DFT results

Crystal	System	Functional	Remark	log10 of the ratio of the uptake rate on Ru(0001) to that on SiO2 at 150 °C	log10 of the ratio of the uptake rate on Ru(0001) to that on SiO2 at 250 °C	log10 of the ratio of the uptake rate on Ru(0001) to that on SiO2 at 350 °C
bare Ru(0001) versus amorphous SiO2 with 4.1 OH per nm²	initial uptake of (1-ethyl-1,4-cyclohexadiene)(ethylbenzene)ruthenium after the inhibitor trimethoxy(propyl)silane (100 Pa; a full layer wherever it stays), precursor at 10 Pa	transition-state theory on optB88-vdW//r²SCAN+rVV10 (no better than guessing on published processes)	r2SCAN+rVV10 missed its lab check on sticking probabilities; first steps on ideal surfaces, not a film's selectivity; one patch of a glass that a learned potential made; the reference surface relaxed to a lower form; the slab has a lower form; this approach missed its lab check on selectivity; uptake on Ru(0001) is rough; uptake on SiO2 is rough	-26.0	4.4	4.0